DFT results

crystal	space group	method	remark	result
TiTa5Mn6	Cmmm	r²SCAN	-	cell volume per atom 13.9 Å3/atom
Y3CuGe2	Pnma	r²SCAN	-	yttrium 4d occupation number per atom 2.0; occupied Y 4d band center relative to the Fermi level -1.92 eV; copper 3d occupation number per atom 9.7; occupied Cu 3d band center relative to the Fermi level -3.53 eV; germanium 4s occupation number per atom 1.4; occupied Ge 4s band center relative to the Fermi level -8.60 eV
Sr2Pt4SnBi3	P-4m2	r²SCAN+rVV10	-	unscreened Drude plasma energy 4.13 eV; minimum unscreened plasma energy over polarizations 2.37 eV; lowest bulk plasmon energy 11.66 eV; plasmonic figure of merit −ε′/ε″ at 633 nm 0.27; solar absorptivity of the opaque material 42 %; daylight transmittance of a 10 nm film 34 %
Rb2Sc2NpTe6	C2/m	r²SCAN+rVV10 shifted to the HSE06 gap	-	refractive index at 589 nm nearly normal to the ab plane 2.68; refractive index n at 29° from [010] (λ = 589 nm) 3.05; 589 nm refractive index along an indicatrix axis inclined at 29° to a 3.33
AuScS2	R3m	r²SCAN with spin–orbit coupling	-	r²SCAN energy gap with spin-orbit interaction 0.79 eV
Tl2AgMnBr6	R-3	r²SCAN+U+rVV10	-	density of states at the Fermi energy including spin-orbit interaction 0.15 per eV per atom
CsTl2TmCl6	R3	r²SCAN+rVV10 shifted to the HSE06 gap	4f levels left out	direct-transition absorption onset at α = 1 × 10⁴ cm⁻¹ 5.40 eV; calculated energy difference ΔE (absorption onset minus band gap) 0.17 eV; direct-transition absorption onset at α = 10 × 10⁴ cm⁻¹ 5.41 eV; 589 nm absorption coefficient due to k-conserving transitions 0.00 per μm; ideal solar cell efficiency η (thickness L = 0.5 μm, direct absorption) 0.0 %
Li3W(PO4)2	C2/m	r²SCAN+U	-	cell volume per atom 10.1 Å3/atom